First-principles data

NaSrCu2Sb2 in P-3m1 (spin-orbit: if heavy) was studied in the Boltzmann equation for a metal (on r²SCAN's electron-phonon coupling, with PBEsol's spin-orbit correction), where its phonon contribution to the electrical resistivity at 300 K at the r2SCAN level, with any spin-orbit coupling (SOC) correction included equals 16.17 uOhm cm, its e-ph-limited resistivity at 300 K, minimised over current direction equals 10.82 uOhm cm, its resistivity anisotropy ρ_max/ρ_min equals 124.03, its r2SCAN electron mean free path at 300 K, including any spin-orbit correction equals 19.3 nm, its r2SCAN Drude scattering time τ of electrons at 300 K, including any SOC correction equals 23.1 fs and its r2SCAN square-wire resistivity ρ (w = 8 nm, T = 300 K, any SOC correction included) equals 23.5 uOhm cm.